Calculations on IrCl₃ adsorbed on Ir(111) with a precoverage of 7.8 CO nm⁻² (in-plane cell area 1.03 nm²) with rev-vdW-DF2 (remark: the layer rearranges into a higher form than its reference, and a lower one may exist) yield a shortest bond from adsorbate Ir to surface Ir of 2.53 Å, a shortest bond from adsorbate Cl to surface Ir of 2.47 Å and a longest Ir-Cl bond length within the adsorbate of 2.35 Å.